PET-OMat-S (machine-learned potential) predicts that ScCu₂GeP (space group I4mm) has a lowest Γ-point phonon frequency excluding acoustic modes (imaginary reported as negative) of 63.63 1/cm.
rVV10 predicts that Nb₂Hf₂S₇Te (space group Pm) has a lowest Γ-point phonon frequency excluding acoustic modes (imaginary reported as negative) of 18.20 1/cm.
SevenNet-0 (machine-learned potential) gives ScGeTaO6 (space group P42nm) a lowest Γ-point phonon frequency excluding acoustic modes (imaginary reported as negative) of 77.96 1/cm.
PET-OMat-S (machine-learned potential) predicts that Co₃AuNi₄ (space group Cm) has a lowest Γ-point phonon frequency excluding acoustic modes (imaginary reported as negative) of 73.74 1/cm.
DFT (PBEsol) predicts that TiV5C4 (space group P4/m) has a lowest Γ-point phonon frequency excluding acoustic modes (imaginary reported as negative) of 217.2 1/cm.
SevenNet-l3i5 (machine-learned potential) predicts that Ni₂Cu₅ (space group C2/c) has a lowest Γ-point phonon frequency excluding acoustic modes (imaginary reported as negative) of 105.3 1/cm.
r2SCAN+D3(BJ) gives C₃₂H₃₄N₂O₂S₂ (space group P-1) a lowest Γ-point phonon frequency excluding acoustic modes (imaginary reported as negative) of 31.79 1/cm.
EAM (force field) gives CoPt₃ (space group Cmmm) a lowest Γ-point phonon frequency excluding acoustic modes (imaginary reported as negative) of 71.24 1/cm.
PET-OMat-S (machine-learned potential) gives Rh3Ni3Cu2Al8 (space group P4/mmm) a lowest Γ-point phonon frequency excluding acoustic modes (imaginary reported as negative) of 91.65 1/cm.
PET-OMat-S (machine-learned potential) gives Ni₂CuPb (space group Pmmn) a lowest Γ-point phonon frequency excluding acoustic modes (imaginary reported as negative) of 70.22 1/cm.
HSE06 hybrid DFT predicts that V₆SnPb (space group Pm-3) has a lowest Γ-point phonon frequency excluding acoustic modes (imaginary reported as negative) of 78.37 1/cm.
vdW-DF2 predicts that BaIn₂O₄ (space group R-3m) has a lowest Γ-point phonon frequency excluding acoustic modes (imaginary reported as negative) of 60.84 1/cm.